With PBEsol+DMFT, we obtain for a V_Hf× center (site 1 of 2) in Hf₃FePt₁₂ in P4/mmm, no. 123 (supercell of 32 atoms) a largest lasting moment of a d shell in the paramagnet of 3.093 μB and a largest instantaneous moment of a d shell of 3.196 μB.
Calculations on MgCuSb(101̄0) surface in P6₃mc, no. 186 (3.7 Å slab) with DFT-PBEsol yield a density of states within about 0.2 eV of the Fermi level of 0.256 states/eV per atom.
Calculations on B2 VRu(110) surface (12.6 Å slab) with rVV10 (remark: doubtful: it includes the strain energy of another functional's geometry) yield a surface energy of 2.5 J/m2.
With DFT (LDA), we obtain for a Ge_Sb center in Bi₃SbS₂Te₄ in Pm, no. 6 (1 of 4 replaced) (remark: doubtful: it includes the strain energy of another functional's geometry) a substitution energy of 0.4 eV.
Calculations on Ga substituting for Al (site 4 of 4) in Mo3Al8 in C2/m (1 in 24) with r2SCAN+SOC (remark: doubtful: it includes the strain energy of another functional's geometry) yield a substitution energy of 0.2 eV.
Calculations on Nb₃W₆TaMo₂ in Immm, no. 71 with DFT (LDA) (remark: doubtful: it includes the strain energy of another functional's geometry) yield a formation energy of -0.1 eV/atom.
Calculations on a neutral Ga vacancy (3-fold site) in Sr5Ga9 in C2/m (42-atom cell) with DFT-PBEsol yield a density of states within about 0.4 eV of the Fermi level of 0.439 states/eV per atom.
With DFT-r2SCAN, we obtain for a V_Nb× center (next to 1 Al, 7 Mo and 6 Nb) in Nb₆Mo₅Al in C2/m, no. 12 (supercell of 24 atoms) a density of states within about 0.4 eV of the Fermi level of 0.749 states/eV per atom.
With PET-OMat-S (machine-learned potential), we obtain for AsP₃ in R3, no. 146 an elastic constant C44 of 40.74 GPa, a Poisson's ratio (Hill average) of 0.225, a longitudinal speed of sound in a polycrystal of 4.598 km/s, a transverse speed of sound in a polycrystal of 2.740 km/s and an elastic Debye temperature of 329.5 K.
With DFT-PBEsol, we obtain for Mn5Cr3Co4Ge4 in P-43m (remark: doubtful) a formation energy of -0.2 eV/atom.
With N12, we obtain for a Seᵢ× center in ordered PtSe₁.₄Te₀.₆ in Cm, no. 8 (supercell of 45 atoms) a density of states within about 0.4 eV of the Fermi level of 0.331 states/eV per atom.
With WC, we obtain for InAl2 in P-3m1 a density of states within about 0.2 eV of the Fermi level of 0.426 states/eV per atom and a mean Fermi velocity of 13.00 10⁵ m/s.